Task: estimate the r2SCAN result for Sr2Au6Ga3 (R-3c).
Answer: quadrupole coupling size (Au) 281 MHz and highest NQR line (Au) 150 MHz

Q: What does r2SCAN give for TiV6Sn6 (P6/mmm)?
A: The quadrupole coupling size (V) is 7.55 MHz and the highest NQR line (V) is 1.54 MHz.

Task: estimate the r2SCAN+rVV10 result for BaAu2Br8 (I422).
Answer: quadrupole coupling size (Au) 13.0 MHz and highest NQR line (Au) 7.20 MHz

Task: estimate the r2SCAN result for Ba6NiPd2Au (R3).
Answer: quadrupole coupling size (Au) 73.0 MHz and highest NQR line (Au) 36.5 MHz

Task: estimate the r2SCAN result for BaIrPdIn2 (P4/nmm).
Answer: quadrupole coupling size (Ir) 198 MHz and highest NQR line (Ir) 98.8 MHz

Q: What does r2SCAN give for Ti2IrPdCu2In2 (P-4m2)?
A: The quadrupole coupling size (Ir) is 6.54 MHz and the highest NQR line (Ir) is 3.27 MHz.

Q: What does r2SCAN give for Li2ScTiS4 (P2/m)?
A: The quadrupole coupling size (Ti) is 31.4 MHz and the highest NQR line (Ti) is 6.68 MHz.

Task: estimate the r2SCAN result for MnIr3 (Pm-3m).
Answer: quadrupole coupling size (Ir) 119 MHz and highest NQR line (Ir) 59.3 MHz